DFT results

rev-vdW-DF2 gives monoclinic ordered W0.75Mo0.25SeTe in Pm (uniaxially strained by -1.2% along [100]) (remark: doubtful) an average electron effective mass of 0.47 m₀.
mBJ predicts that ScGa4Al3N8 in Pm (-3% uniaxial strain along [100]) has an average electron effective mass of 0.31 m₀.